{"formula": "FeVAs2", "sg": "Pmc21", "xc": "r²SCAN", "n(V 3d) per atom summed over filled states": 3.9, "occupied V 3d band center relative to the Fermi level [eV]": -1.97, "n(Fe 3d) per atom summed over filled states": 6.7, "occupied Fe 3d band center relative to the Fermi level [eV]": -2.84, "n(As 4s) per atom summed over filled states": 1.7, "occupied As 4s band center relative to the Fermi level [eV]": -11.60}
{"formula": "UZnBa2Te5", "sg": "Cmc21", "xc": "r2SCAN+rVV10", "n(Ba 5p) per atom summed over filled states": 6.0, "DOS-weighted average of E − E_VBM over occupied Ba 5p states [eV]": -13.31, "n(Zn 3d) per atom summed over filled states": 10, "DOS-weighted average of E − E_VBM over occupied Zn 3d states [eV]": -7.11, "n(U 6d) per atom summed over filled states": 2.5, "n(U 5f) per atom summed over filled states": 3.0}
{"formula": "yttrium thiophosphate", "sg": "P21/c", "xc": "r2SCAN+rVV10", "n(Y 4d) per atom summed over filled states": 1.7, "n(P 3p) per atom summed over filled states": 2.8, "n(S 3p) per atom summed over filled states": 4.5, "DOS-weighted average of E − E_VBM over occupied S 3p states [eV]": -2.22}
{"formula": "RbCmW2O8", "sg": "C2/c", "xc": "r²SCAN", "n(W 5d) per atom summed over filled states": 3.1, "DOS-weighted average of E − E_VBM over occupied W 5d states [eV]": -4.36, "n(O 2p) per atom summed over filled states": 4.8, "DOS-weighted average of E − E_VBM over occupied O 2p states [eV]": -2.66}
{"formula": "Sn4CoMn", "sg": "I422", "xc": "r²SCAN", "n(Mn 3d) per atom summed over filled states": 5.8, "occupied Mn 3d band center relative to the Fermi level [eV]": -2.79, "n(Co 3d) per atom summed over filled states": 7.9, "occupied Co 3d band center relative to the Fermi level [eV]": -2.20, "n(Sn 5s) per atom summed over filled states": 1.5, "occupied Sn 5s band center relative to the Fermi level [eV]": -7.29}
{"formula": "MgCs2Cl4", "sg": "Pnma", "xc": "r2SCAN+rVV10", "n(Cs 5p) per atom summed over filled states": 6.0, "DOS-weighted average of E − E_VBM over occupied Cs 5p states [eV]": -5.76, "n(Cl 3p) per atom summed over filled states": 5.8, "DOS-weighted average of E − E_VBM over occupied Cl 3p states [eV]": -0.79}
{"formula": "AlGaRu2", "sg": "P4/mmm", "xc": "r²SCAN", "n(Al 3p) per atom summed over filled states": 1.9, "occupied Al 3p band center relative to the Fermi level [eV]": -3.85}
{"formula": "Cu2CeSr2S5", "sg": "C2/m", "xc": "r²SCAN", "n(Ce 5d) per atom summed over filled states": 2.2, "n(Ce 4f) per atom summed over filled states": 1.0, "DOS-weighted average of E − E_VBM over occupied Ce 4f states [eV]": -1.26, "n(Cu 3d) per atom summed over filled states": 9.7, "DOS-weighted average of E − E_VBM over occupied Cu 3d states [eV]": -2.04, "n(S 3p) per atom summed over filled states": 5.0}
{"formula": "Ru3Mg2La5", "sg": "I213", "xc": "r²SCAN", "n(La 5d) per atom summed over filled states": 2.3, "occupied La 5d band center relative to the Fermi level [eV]": -1.76, "n(La 4f) per atom summed over filled states": 0.2, "occupied La 4f band center relative to the Fermi level [eV]": -1.39, "n(Ru 4d) per atom summed over filled states": 7.6, "occupied Ru 4d band center relative to the Fermi level [eV]": -1.73}
{"formula": "Ac5Mo2O12", "sg": "C2/m", "xc": "r2SCAN+U", "n(O 2p) per atom summed over filled states": 4.7, "occupied O 2p band center relative to the Fermi level [eV]": -3.68}
{"formula": "SnGe3I8", "sg": "R-3m", "xc": "r2SCAN+rVV10", "n(Sn 5s) per atom summed over filled states": 2.0, "DOS-weighted average of E − E_VBM over occupied Sn 5s states [eV]": -5.27, "n(Sn 5p) per atom summed over filled states": 1.7, "n(Ge 4s) per atom summed over filled states": 2.0, "DOS-weighted average of E − E_VBM over occupied Ge 4s states [eV]": -6.77, "n(Ge 4p) per atom summed over filled states": 1.9}
{"formula": "C6H12Cl4N2O2Sn", "sg": "P-1", "xc": "r2SCAN+rVV10", "n(N 2p) per atom summed over filled states": 4.1, "DOS-weighted average of E − E_VBM over occupied N 2p states [eV]": -5.32, "n(H 1s) per atom summed over filled states": 0.6, "DOS-weighted average of E − E_VBM over occupied H 1s states [eV]": -5.50, "n(Sn 5s) per atom summed over filled states": 1.1, "DOS-weighted average of E − E_VBM over occupied Sn 5s states [eV]": -6.84}